Calculated properties

S replacing Ni at the Σ9 (221) symmetric tilt boundary about [1-10] in CsCl-type NiAl (solute swapped for a Ni atom 2.1 Å from the plane of the boundary, one per 0.74 nm² of boundary area) was studied in r²SCAN (remark: not checked against measurements), where its segregation energy from a substitutional site in bulk NiAl (negative if bound) equals -1.26 eV.